DFT results

YBiIrO6 [P-31c]
functional: r2SCAN meta-GGA
effective mass of electrons in the (001) plane: 2.1 m0
effective electron mass in the c direction: 3.2 m0

dhcp Al [P63/mmc]
functional: r2SCAN meta-GGA
interband ε2 at 3 eV: 5.8
interband ε2 at 5 eV: 1.2

AuCu3-type PrSn3
functional: r2SCAN meta-GGA
interband ε2 at 3 eV: 13
interband ε2 at 5 eV: 6.3

Ca4ZnAl [P4/mmm]
functional: r2SCAN meta-GGA
maximum ρλ over the transport axes: 17.0 ×10⁻¹⁶ Ω m²
degree of transport spin polarisation: -1 %

C26H32Cl2N4NiO2 [P-1]
functional: r2SCAN+rVV10 shifted to the HSE06 gap
refractive index for 589 nm light polarised at an angle of 27° to the b-axis: 1.74
principal index of refraction at λ = 589 nm with vibration direction 15° from c: 1.80
n (λ = 589 nm, E at 43° to a): 1.89

La3GdO [Pm-3m]
functional: r2SCAN+rVV10
g(EF): 0.78 per eV per atom

Ba2MnAlS5 [Cmc2_1]
functional: r2SCAN+rVV10
valence-band separation Ev1 − Ev2 within the VBM spin channel: 0.66 eV

US2O9 [P-1]
functional: r2SCAN shifted to the HSE06 gap+SOC
refractive index in the long-wavelength limit: 1.68
optical permittivity ε_opt: 2.82
589 nm refractive index: 1.70
optical birefringence (λ → ∞): 0.098
birefringence at 589 nm: 0.095
Abbe number: 45

Cs2Tl2TeSe2 [C2/m]
functional: r2SCAN+rVV10
heat of formation: -0.80 eV/atom

Ca3Au [Pnma]
functional: r2SCAN meta-GGA
interband ε2 at 0.5 eV: 83
interband ε2 at 0.75 eV: 47
interband ε2 at 1 eV: 26
interband ε2 at 1.25 eV: 14
interband ε2 at 1.5 eV: 11
interband ε2 at 2 eV: 6.7

Nb10Ge6S [P-31m]
functional: r2SCAN meta-GGA
remark: metallic, and in good metals electrons carry most of the heat
ratio of bulk to shear moduli (K/G): 1.87
longitudinal speed of sound: 6.29 km/s
shear wave velocity: 3.52 km/s
average sound speed v_avg: 3.91 km/s
Debye temperature: 458 K
minimum lattice thermal conductivity: 1.1 W m⁻¹ K⁻¹

YbBi2O4 [P2_1/m]
functional: r2SCAN+rVV10
net magnetization: 0.07 Bohr magnetons per atom

CrNiPt [Imm2]
functional: r2SCAN meta-GGA
g(EF): 0.90 per eV per atom

Ba4AsS2Br [P2/m]
functional: r2SCAN+rVV10
heat of formation: -2.14 eV/atom

Ca2Pt4Zn3 [Cmce]
functional: r2SCAN meta-GGA
maximum ρλ over the transport axes: 26.5 ×10⁻¹⁶ Ω m²

BaSr3Ca2Mo2O12 [R3m]
functional: r2SCAN meta-GGA
r2SCAN Eg w/o SOC: 2.47 eV

BaCa2In6O12 [P-6]
functional: r2SCAN meta-GGA
bulk modulus B0: 150 GPa

NbSe3 [P2_1/m]
functional: r2SCAN+rVV10
bulk modulus B0: 45 GPa

NiPd2Sb2 [Ibam]
functional: r2SCAN meta-GGA
heat of formation: -0.37 eV/atom

ErPdSn [P-62m], 119Sn Mössbauer spectrum
functional: r2SCAN meta-GGA
Sn IS vs. CaSnO3 or SnO2: 1.68 mm/s
ΔEQ(Sn): -0.80 mm/s
Sn-site Vzz: 9.03 ×10²¹ V/m²
quadrupole asymmetry parameter for tin: 0.62

PdTh2Se4 [Fdd2]
functional: r2SCAN+rVV10
selenium 4p band centre (filled states only, valence band top at zero): -2.91 eV

Ta5Mo2 [C2/m]
functional: r2SCAN meta-GGA
mean atoms-in-molecules (AIM) basin volume for Ta: 16.9 Å^3
mean atoms-in-molecules (AIM) basin volume for Mo: 18.1 Å^3

Ge3(PO4)F3 [R3]
functional: r2SCAN meta-GGA
r2SCAN Eg w/o SOC: 4.83 eV

K8H3Br4Cl [R-3m]
functional: r2SCAN+rVV10
energy above the convex hull: 28 meV per atom
cohesive energy (E_coh): 2.72 eV/atom
density: 2.31 g/cm^3

CeMo6S8 [R-3]
functional: r2SCAN meta-GGA
maximum spin moment within an atomic sphere: 0.94 μB

Sc5InGa2 [I4/mcm]
functional: r2SCAN meta-GGA
bulk modulus B0: 73 GPa

TiCo4Ga5 [P4/mmm]
functional: r2SCAN meta-GGA
g(EF): 0.45 per eV per atom

La2Pd4Sb3As [P-4m2]
functional: r2SCAN meta-GGA
unscreened Drude plasma energy: 3.76 eV
lowest of the three principal unscreened plasma energies: 2.65 eV
energy of the lowest-lying plasmon: 11.89 eV
solar absorptivity of the opaque material: 45 %
daylight transmittance of a 10 nm film: 29 %
width of the energy range where the principal components of Re ε differ in sign: 0.00 eV

KTl4Cl5 [Immm]
functional: r2SCAN+rVV10 shifted to the HSE06 gap
RI at 589 nm (along a): 2.06
refractive index at 589 nm for light polarized along b: 2.09
real part of the refractive index for E ∥ c at 589 nm: 2.06

cubic NpP2O7
functional: r2SCAN shifted to the HSE06 gap
direct optical absorption onset E_onset at 10 μm⁻¹: 5.81 eV
direct absorption coefficient at 589 nm: 0.00 per μm
η_max of an ideal 0.5 μm thick solar cell (direct transitions only): 0.1 %

InGa5 [Cmmm]
functional: r2SCAN meta-GGA
heat of formation: 0.13 eV/atom

Mg14ZnSb [Amm2]
functional: r2SCAN meta-GGA
number of electrons outside the atoms per formula unit: 4.77